[AM05] GaTa2C MAX phase [P63/mmc], -1.2% biaxial strain in the (0001) plane: calculated band gap E_g = 0.00 eV